{"formula": "Y2C3", "sg": "I-43d", "xc": "r2SCAN meta-GGA", "reflectance (450 nm) [%]": 27, "reflectance (550 nm) [%]": 63, "reflectance (633 nm) [%]": 67, "reflectance (650 nm) [%]": 69}
{"formula": "La2ScAg", "sg": "Imm2", "xc": "r2SCAN meta-GGA", "absorption of a small sphere in water (400 to 700 nm) [μm²/μm³]": 20, "absorption of a small sphere in water (700 to 1350 nm) [μm²/μm³]": 5.1}
{"formula": "rhombohedral In9Sr2Ba", "sg": "R-3m", "xc": "r2SCAN meta-GGA", "mean interband ε2 from 800 to 2500 nm": 61}
{"formula": "orthorhombic Ru5NbTa6", "sg": "Immm", "xc": "r2SCAN meta-GGA", "elastic constant (C11) [GPa]": 384, "elastic constant (C12) [GPa]": 205, "elastic constant (C13) [GPa]": 203, "elastic constant (C22) [GPa]": 325, "elastic constant (C23) [GPa]": 203, "elastic constant (C33) [GPa]": 384}
{"formula": "orthorhombic Zn6Co6Sc", "sg": "Immm", "xc": "r2SCAN meta-GGA", "site moments (Sc) [μB]": -0.16}
{"formula": "hcp Ho", "xc": "r2SCAN meta-GGA", "electrons per atom (filled shells, Ho 5d)": 2.1, "band centre from the Fermi level (filled shells, Ho 5d) [eV]": -1.06}
{"formula": "orthorhombic Pd3NiLa3", "sg": "Imm2", "xc": "r2SCAN meta-GGA", "formation energy [eV per atom]": -0.70}
{"formula": "orthorhombic Pt3Rh2Y", "sg": "Cmmm", "xc": "r2SCAN meta-GGA", "formation energy [eV per atom]": -0.63}